Q: What does DFT-LDA give for δ-TiH2 (Fm-3m) (-1.2% uniaxial strain along [111])?
A: The wavenumber of the lowest-lying optical phonon at the Brillouin zone centre (negative if imaginary) is 1162 cm⁻¹.

Task: estimate the DFT (PBEsol) result for a 2D sheet of ordered GaSe0.5S0.5 (+1.5% biaxial strain in its plane).
Answer: wavenumber of the lowest-lying optical phonon at the Brillouin zone centre (negative if imaginary) 60.44 cm⁻¹

Task: estimate the DFT-LDA result for ordered ZnS0.5Se0.5 (P3m1).
Answer: wavenumber of the lowest-lying optical phonon at the Brillouin zone centre (negative if imaginary) 34.65 cm⁻¹

Task: estimate the DFT (PBE) result for delafossite AgAlO2 (R-3m).
Answer: wavenumber of the lowest-lying optical phonon at the Brillouin zone centre (negative if imaginary) 98.01 cm⁻¹, mean high-frequency relative permittivity 5.802, directionally averaged long-wavelength refractive index 2.409 and linear birefringence (e-ray index minus o-ray index) -0.087